DFT results

Formula; Symmetry; System; Method; Remark; Result; measured
Na4CdO3; Cc; -; G₀W₀@HSE06; -; "min. E_g^dir (G0W0, HSE06 start) 3.65 eV; minimum direct gap minus fundamental gap (G0W0 on HSE06) 0.00 eV"; -
Mn3Pd; R-3m; (0001) surface; r²SCAN; -; surface energy per unit area 1.5 J/m^2; -
Y5C3P; Cm; -; r²SCAN; -; ΔH_f -0.6 eV/atom; -
ZrV2O5; P2_1/c; -; HSE; -; "theoretical minimum vertical gap between the valence and conduction bands 2.34 eV; ρ_calc 5.30 g cm⁻³"; -
Ti3CrCo6Si2; P3m1; (01-13) facet; r²SCAN; -; surface energy per unit area 2.5 J/m^2; -
ScMn4C3; P4/mmm; -; r²SCAN; -; volume per atom 10 Å³/atom; -
SrNbVO6; C2/c; -; r²SCAN; -; ΔH_f -3.0 eV/atom; -
Lu2CuFeO5; P-6m2; -; r2SCAN+U; -; volume per atom 13 Å³/atom; -
Zn4MoN4; P-43m; -; r²SCAN; -; magnetization M 0.0 Bohr magnetons per atom; -
ScGaO2; P21/c; -; r²SCAN; -; theoretical band gap 0.0 eV; -
Ba2PdMoTe4; P-1; -; the learned potential PET-MAD, at its own relaxed structure and not DFT's; -; "V_0 (MLIP-relaxed structure) 32.87 Å³/atom; MLIP formation energy (MLIP-relaxed structures) -1.035 eV/atom; machine-learned force field energy above the hull of competing phases at MLFF-optimised geometries 226 meV atom⁻¹"; -
Lu2Ni9Al; Cmmm; -; r²SCAN; -; volume per atom 13 Å³/atom; -
RbBa5Nb2Te10; I422; u: 5.4, double counting: fixed, bands: pbesol, kelvin: 600; PBEsol+DMFT at 600 K with U = 5.4 eV and a fixed double counting; -; magnetic-ion contribution to the states at the poorer edge of the DMFT gap (0 if there is no gap or a wide band sets it) 0.00 %; -
Tl4O(CO3); C2/m; -; r²SCAN; -; volume per atom 23 Å³/atom; -
ScCo2Sn; I4/mmm; -; r²SCAN; -; magnetization M 0.1 Bohr magnetons per atom; ScCo2Sn (Fm-3m): saturation moment per atom = 0.255 μB (at 4.2 or 5 K)
Ba3Mg4Cd2Bi6; C2/m; -; r²SCAN; -; volume per atom 34 Å³/atom; -
Ca4Y4Mn2Fe2GaZr3O24; Cc; (010) facet; r²SCAN; -; ionization energy 5.0 eV; -
Fe3O4; Pmma; -; r2SCAN+U; the magnetic order is undecided; "maximum local moment m_max 3.91 μB; magnetization 0.60 T; energy advantage of parallel spin alignment over the best alternative arrangement -158 meV per magnetic atom"; "Fe3O4 (Fd-3m): ordered moment = 3.6 μB (single crystal, for Fe, 298 K, B (octahedral) site, possibly 1.2% Ti, room temperature uncertain); Fe3O4 (inverse spinel, Fd-3m): saturation magnetisation = 0.608 T (290 K)"
Na4CdOF4; I4/mmm; -; r²SCAN; -; "shear modulus μ 40 GPa; E 100 GPa"; -
Hf3V6MnAl2; P3m1; -; r²SCAN; -; volume per atom 16 Å³/atom; -
beta-B2O3; Cmc2_1; (310) facet; r²SCAN; -; surface energy per unit area 0.8 J/m^2; B2O3 (phase not stated): mean surface energy = 0.096 J/m² (solid)
HgCdTe2; R-3m; -; r2SCAN+rVV10; -; magnetization M 0.0 Bohr magnetons per atom; -
NpPd2Sb; Pnma; -; r2SCAN+rVV10; -; volume per atom 20 Å³/atom; -
BaY2SnSe6; Pmn2_1; -; r²SCAN; -; ΔH_f -1.7 eV/atom; -